Computed values

LAK on r²SCAN geometries run on amorphous In-Ga-Zn-O (In:Ga:Zn = 5:1:3), O atom (bonded to 2 In and 1 Ga; 3.53 Å from the defect) at an O vacancy holding one H (charge -1; as H on metal; the missing O was bonded to 4 In; nearest metals In at 1.8 Å, In at 1.9 Å, In at 2.1 Å, In at 2.8 Å and Ga at 3.7 Å) (remark: such values missed their lab check; a learned potential made the glass; it may ionize in a larger cell; metals trap two of the electrons, and in HSE06 such forms are almost never as stable as charge +1) finished: quadrupole coupling C_Q of ¹⁷O = 4.11 MHz
DFT (r2SCAN) run on amorphous In-Ga oxide (In:Ga = 2:1), O atom (bonded to 1 In and 2 Ga; 3.28 Å from the defect) at an O vacancy holding one H (charge -1; as H on metal; the missing O was bonded to 2 In and 2 Ga; nearest metals In at 1.9 Å, Ga at 2.1 Å, In at 2.2 Å, Ga at 2.3 Å and Ga at 3.4 Å) (remark: such values missed their lab check; a learned potential made the glass; it may ionize in a larger cell; metals trap two of the electrons, and in HSE06 such forms are almost never as stable as charge +1; includes a lasting rearrangement of the glass) finished: quadrupole coupling C_Q of ¹⁷O = 3.38 MHz, field-gradient asymmetry η = 0.58
LAK on r²SCAN geometries run on amorphous In-Ga-Zn-O (In:Ga:Zn = 2:1:3), O atom (bonded to 3 In and 1 Zn; 3.15 Å from the defect) at an O vacancy holding one H (charge +1; as H on metal; the missing O was bonded to 2 In, 1 Ga and 1 Zn; nearest metals Ga at 1.7 Å, In at 2.2 Å, In at 2.5 Å, Zn at 2.5 Å and Ga at 3.2 Å) (remark: such values missed their lab check; a learned potential made the glass) finished: quadrupole coupling C_Q of ¹⁷O = 2.42 MHz
HSE06 on r²SCAN geometries run on amorphous In-Ga-Zn-O (In:Ga:Zn = 4:1:1), O atom (bonded to 4 In at 2.06 to 2.35 Å) (the lower in coupling of 2 such), defect-free, melt-quenched sample 5 (remark: such values missed their lab check; a learned potential made the glass) finished: quadrupole coupling C_Q of ¹⁷O = -3.27 MHz
HSE06 on r²SCAN geometries run on amorphous GaZnO_x (Ga/Zn = 1/5), O atom (bonded to 1 Ga and 2 Zn; 2.98 Å from the defect) (the lower in coupling of 2 such) at interstitial H (charge -1; as H on metal; nearest metals Zn at 1.7 Å, Zn at 1.8 Å, Zn at 2.8 Å, Zn at 3.3 Å and Zn at 3.4 Å) (remark: such values missed their lab check; a learned potential made the glass; usually not the lowest form at this charge) finished: quadrupole coupling C_Q of ¹⁷O = 4.65 MHz
DFT (r2SCAN) run on amorphous GaZnO_x (Ga/Zn = 5/1), O atom (bonded to 3 Ga at 1.86 to 1.89 Å), defect-free, melt-quenched sample 3 (remark: such values missed their lab check; a learned potential made the glass) finished: quadrupole coupling C_Q of ¹⁷O = 5.89 MHz, field-gradient asymmetry η = 0.26
HSE06 on r²SCAN geometries run on amorphous GaZnO_x (Ga/Zn = 2/1), O atom (bonded to 3 Ga and 1 Zn; 3.31 Å from the defect) at an O vacancy (charge +2; the missing O was bonded to 2 Ga and 1 Zn; nearest metals Ga at 1.9 Å, Ga at 2.2 Å, Zn at 2.5 Å, Ga at 3.4 Å and Ga at 3.5 Å) (remark: such values missed their lab check; a learned potential made the glass) finished: quadrupole coupling C_Q of ¹⁷O = 2.41 MHz
HSE06 on r²SCAN geometries run on amorphous In-Ga-Zn-O (In:Ga:Zn = 1:1:2), O atom (bonded to 2 Ga and 1 Zn; 3.06 Å from the defect) at an O vacancy (charge 0; the missing O was bonded to 2 In and 1 Ga; nearest metals Ga at 1.5 Å, In at 1.7 Å, In at 2.2 Å, Ga at 3.3 Å and Ga at 3.5 Å) (remark: such values missed their lab check; a learned potential made the glass) finished: quadrupole coupling C_Q of ¹⁷O = 5.44 MHz
DFT (r2SCAN) run on amorphous In-Ga-Zn-O (In:Ga:Zn = 3:1:2), O atom (bonded to 2 In, 1 Ga and 1 Zn; 2.76 Å from the defect) at an O vacancy with one H 2.8 Å away (charge -1; as H on metal; the missing O was bonded to 1 In, 1 Ga and 2 Zn; the metals nearest to the vacant site are Ga at 1.5 Å, In at 1.8 Å, Zn at 2.7 Å, Zn at 2.9 Å and Zn at 3.0 Å) (remark: such values missed their lab check; a learned potential made the glass; it may ionize in a larger cell; metals trap two of the electrons, and in HSE06 such forms are almost never as stable as charge +1) finished: quadrupole coupling C_Q of ¹⁷O = 3.20 MHz, field-gradient asymmetry η = 0.29
DFT (r2SCAN) run on amorphous In-Ga-Zn oxide (In:Ga:Zn = 3:1:1), O atom (bonded to 1 In and 2 Ga at 1.84 to 2.10 Å), defect-free, quenched sample 5 (remark: such values missed their lab check; a learned potential made the glass) finished: quadrupole coupling C_Q of ¹⁷O = 5.61 MHz, field-gradient asymmetry η = 0.38
LAK on r²SCAN geometries run on amorphous In-Ga-Zn oxide (In:Ga:Zn = 10:1:1), O atom (bonded to 3 In and 1 Zn; 2.68 Å from the defect) at interstitial H (charge -1; as H on metal; nearest metals In at 1.9 Å, In at 2.2 Å, Ga at 2.9 Å, Zn at 2.9 Å and In at 3.1 Å) (remark: such values missed their lab check; a learned potential made the glass; usually not the lowest form at this charge) finished: quadrupole coupling C_Q of ¹⁷O = 3.43 MHz
DFT (r2SCAN) run on amorphous In-Ga-Zn-O (In:Ga:Zn = 2:1:1), O atom (bonded to 3 In and 1 Ga; 3.22 Å from the defect) at an O vacancy (charge 0; the missing O was bonded to 3 In and 1 Zn; nearest metals In at 1.8 Å, Zn at 2.1 Å, In at 2.3 Å, In at 2.3 Å and Ga at 3.3 Å) (remark: such values missed their lab check; a learned potential made the glass) finished: quadrupole coupling C_Q of ¹⁷O = -1.62 MHz, field-gradient asymmetry η = 0.53
DFT (r2SCAN) run on amorphous In-Ga-Zn-O (In:Ga:Zn = 1:3:2), O atom (bonded to 2 Ga and 1 Zn; 2.90 Å from the defect) at an O vacancy (charge 0; the missing O was bonded to 2 Ga and 1 Zn; nearest metals Ga at 1.5 Å, Ga at 1.5 Å, Zn at 2.0 Å, Ga at 2.9 Å and Zn at 3.5 Å) (remark: such values missed their lab check; a learned potential made the glass) finished: quadrupole coupling C_Q of ¹⁷O = 5.54 MHz, field-gradient asymmetry η = 0.62
HSE06 on r²SCAN geometries run on amorphous In-Ga-Zn-O (In:Ga:Zn = 2:1:2), O atom (bonded to 2 In and 1 Zn; to 2 In, 1 Ga and 1 Zn without the defect; 3.10 Å from the defect) at interstitial H (charge +1; as a hydroxyl; nearest metals Zn at 2.5 Å, In at 2.7 Å, Zn at 2.7 Å, In at 2.8 Å and In at 3.5 Å) (remark: such values missed their lab check; a learned potential made the glass; includes a lasting rearrangement of the glass; the sign means little, as η is near 1) finished: quadrupole coupling C_Q of ¹⁷O = -3.70 MHz
DFT (r2SCAN) run on amorphous InZnO_x (In/Zn = 1/2), O atom (bonded to 2 In and 2 Zn; 3.60 Å from the defect) at interstitial H (charge +1; as a hydroxyl; nearest metals Zn at 2.5 Å, Zn at 2.6 Å, Zn at 2.6 Å, Zn at 2.7 Å and Zn at 2.9 Å) (remark: such values missed their lab check; a learned potential made the glass) finished: quadrupole coupling C_Q of ¹⁷O = 2.35 MHz, field-gradient asymmetry η = 0.59
DFT (r2SCAN) run on amorphous In-Ga oxide (In:Ga = 3:1), O atom (bonded to 2 In and 1 Ga; 2.34 Å from the defect) at interstitial H (charge -1; as H on metal; nearest metals Ga at 1.6 Å, Ga at 2.9 Å, In at 2.9 Å, In at 3.0 Å and Ga at 3.2 Å) (remark: such values missed their lab check; a learned potential made the glass; usually not the lowest form at this charge) finished: quadrupole coupling C_Q of ¹⁷O = 6.31 MHz, field-gradient asymmetry η = 0.33
HSE06 on r²SCAN geometries run on amorphous InZnO_x (In/Zn = 2/1), O atom (bonded to 4 In at 2.11 to 2.24 Å) (the higher in coupling of 2 such), defect-free, melt-quenched sample 7 (remark: such values missed their lab check; a learned potential made the glass) finished: quadrupole coupling C_Q of ¹⁷O = 3.62 MHz
HSE06 on r²SCAN geometries run on amorphous InGaO_x (In/Ga = 1/1), O atom (bonded to 3 Ga; 2.99 Å from the defect) at an O vacancy with one H 2.1 Å away (charge -1; as H on metal; the missing O was bonded to 1 In and 2 Ga; the metals nearest to the vacant site are Ga at 1.4 Å, In at 1.7 Å, Ga at 2.5 Å, Ga at 3.4 Å and Ga at 3.4 Å) (remark: such values missed their lab check; a learned potential made the glass; the structure isn't a minimum in HSE06; metals trap two of the electrons, and in HSE06 such forms are almost never as stable as charge +1) finished: quadrupole coupling C_Q of ¹⁷O = 6.60 MHz
LAK on r²SCAN geometries run on amorphous In-Ga-Zn-O (In:Ga:Zn = 3:2:1), O atom (bonded to 3 In and 1 Ga; 2.83 Å from the defect) at interstitial H (charge -1; as a hydroxyl; nearest metals In at 2.6 Å, In at 2.6 Å, Ga at 2.7 Å, In at 2.7 Å and Ga at 3.0 Å) (remark: such values missed their lab check; a learned potential made the glass; it may ionize in a larger cell; metals trap two of the electrons, and in HSE06 such forms are almost never as stable as charge +1) finished: quadrupole coupling C_Q of ¹⁷O = 1.86 MHz
DFT (r2SCAN) run on amorphous In-Zn oxide (In:Zn = 1:3), O atom (bonded to 1 In and 3 Zn; 2.97 Å from the defect) at an O vacancy (charge +2; the missing O was bonded to 2 In and 2 Zn; nearest metals Zn at 2.1 Å, Zn at 2.5 Å, In at 2.5 Å, Zn at 2.9 Å and In at 2.9 Å) (remark: such values missed their lab check; a learned potential made the glass; includes a lasting rearrangement of the glass) finished: quadrupole coupling C_Q of ¹⁷O = -1.89 MHz, field-gradient asymmetry η = 0.57
HSE06 on r²SCAN geometries run on amorphous InZnO_x (In/Zn = 5/1), O atom (bonded to 2 In and 2 Zn; 3.25 Å from the defect) at an O vacancy (charge +2; the missing O was bonded to 2 In and 2 Zn; nearest metals Zn at 2.3 Å, In at 2.4 Å, In at 2.4 Å, Zn at 2.7 Å and In at 3.8 Å) (remark: such values missed their lab check; a learned potential made the glass) finished: quadrupole coupling C_Q of ¹⁷O = 1.48 MHz
LAK on r²SCAN geometries run on amorphous InGaZnO4 (cooled at 3 K/ps), O atom (bonded to 2 Ga and 1 Zn; 2.87 Å from the defect) at interstitial H (charge +1; as a hydroxyl; nearest metals Ga at 2.3 Å, Ga at 2.6 Å, In at 2.8 Å, Zn at 2.9 Å and In at 3.0 Å) (remark: such values missed their lab check; a learned potential made the glass; includes a lasting rearrangement of the glass; the sign means little, as η is near 1) finished: quadrupole coupling C_Q of ¹⁷O = -5.32 MHz
DFT (r2SCAN) run on amorphous Ga-Zn oxide (Ga:Zn = 1:1), O atom (bonded to 2 Ga and 2 Zn at 1.84 to 2.28 Å), defect-free, quenched sample 3 (remark: such values missed their lab check; a learned potential made the glass) finished: quadrupole coupling C_Q of ¹⁷O = -2.46 MHz, field-gradient asymmetry η = 0.71
HSE06 on r²SCAN geometries run on amorphous In-Ga-Zn oxide (In:Ga:Zn = 2:3:1), O atom (bonded to 3 Ga at 1.87 to 1.91 Å), defect-free, quenched sample 5 (remark: such values missed their lab check; a learned potential made the glass) finished: quadrupole coupling C_Q of ¹⁷O = 5.97 MHz
LAK on r²SCAN geometries run on amorphous InGaO_x (In/Ga = 1/2), O atom (bonded to 2 In and 1 Ga; to 1 In and 2 Ga without the defect; 2.57 Å from the defect) at an O vacancy holding one H (charge -1; as H on metal; the missing O was bonded to 3 Ga; nearest metals Ga at 1.9 Å, Ga at 2.2 Å, Ga at 2.5 Å, Ga at 2.5 Å and Ga at 2.9 Å) (remark: such values missed their lab check; a learned potential made the glass; metals trap two of the electrons, and in HSE06 such forms are almost never as stable as charge +1; includes a lasting rearrangement of the glass; the sign means little, as η is near 1) finished: quadrupole coupling C_Q of ¹⁷O = 3.31 MHz
HSE06 on r²SCAN geometries run on amorphous InGaO_x (In/Ga = 1/5), O atom (bonded to 3 Ga; 3.92 Å from the defect) at interstitial H (charge -1; as a hydroxyl; nearest metals Ga at 2.5 Å, Ga at 2.6 Å, Ga at 2.8 Å, Ga at 3.0 Å and Ga at 3.2 Å) (remark: such values missed their lab check; a learned potential made the glass; metals trap two of the electrons, and in HSE06 such forms are almost never as stable as charge +1; includes a lasting rearrangement of the glass) finished: quadrupole coupling C_Q of ¹⁷O = 3.42 MHz
DFT (r2SCAN) run on amorphous In2O3, O atom (bonded to 3 In at 2.06 to 2.22 Å), defect-free, quenched sample 7 (remark: such values missed their lab check; a learned potential made the glass) finished: quadrupole coupling C_Q of ¹⁷O = -1.47 MHz, field-gradient asymmetry η = 0.85
HSE06 on r²SCAN geometries run on amorphous-phase Ga₂O₃, O atom (bonded to 3 Ga; 3.16 Å from the defect) at interstitial H (charge +1; as a hydroxyl; nearest metals Ga at 2.3 Å, Ga at 2.4 Å, Ga at 2.7 Å, Ga at 2.7 Å and Ga at 3.0 Å) (remark: such values missed their lab check; a learned potential made the glass) finished: quadrupole coupling C_Q of ¹⁷O = 6.45 MHz
HSE06 on r²SCAN geometries run on amorphous In-Ga-Zn-O (In:Ga:Zn = 1:3:6), O atom (bonded to 1 Ga and 2 Zn at 1.83 to 1.97 Å) (the lower in coupling of 2 such), defect-free, melt-quenched sample 8 (remark: such values missed their lab check; a learned potential made the glass) finished: quadrupole coupling C_Q of ¹⁷O = 4.34 MHz
HSE06 on r²SCAN geometries run on amorphous In-Ga-Zn-O (In:Ga:Zn = 1:1:4), O atom (neighbours Zn at 1.96 Å (which has 4 O), Zn at 1.99 Å (3 O), In at 2.11 Å (5 O), In at 2.46 Å (6 O); 3.05 Å from the defect) at interstitial H (charge -1; as H on metal; nearest metals Zn at 1.6 Å, Zn at 1.7 Å, Ga at 3.0 Å, Ga at 3.1 Å and Zn at 3.6 Å) (remark: such values missed their lab check; a learned potential made the glass; usually not the lowest form at this charge) finished: quadrupole coupling C_Q of ¹⁷O = 1.92 MHz, field-gradient asymmetry η = 0.59
DFT (r2SCAN) run on amorphous In-Ga-Zn oxide (In:Ga:Zn = 1:2:1), O atom (bonded to 1 In, 1 Ga and 2 Zn; 3.27 Å from the defect) at interstitial H (charge +1; as a hydroxyl; nearest metals Ga at 2.5 Å, Ga at 2.5 Å, Zn at 2.9 Å, In at 3.0 Å and In at 4.0 Å) (remark: such values missed their lab check; a learned potential made the glass; includes a lasting rearrangement of the glass) finished: quadrupole coupling C_Q of ¹⁷O = 1.35 MHz, field-gradient asymmetry η = 0.18
DFT (r2SCAN) run on amorphous InZnO_x (In/Zn = 1/1), O atom (bonded to 2 In and 2 Zn at 1.94 to 2.16 Å), defect-free, melt-quenched sample 5 (remark: such values missed their lab check; a learned potential made the glass) finished: quadrupole coupling C_Q of ¹⁷O = -2.49 MHz, field-gradient asymmetry η = 0.25